Calculated properties

PET-OMat-S (machine-learned potential) run on BAl3P4 (Cc, #9) finished: cell volume per atom = 18.3 Å³/atom
PET-OMAD-S (machine-learned potential) run on In4GaAlAs5P (Cm) finished: cell volume per atom = 25.9 Å³/atom
PET-MAD-S 1.6+D3(BJ) (machine-learned potential) run on InRbBr4 (P21/c, #14) finished: cell volume per atom = 33.9 Å³/atom
DFT-PBEsol run on NiCu3 (Pm-3m, #221) finished: cell volume per atom = 11.1 Å³/atom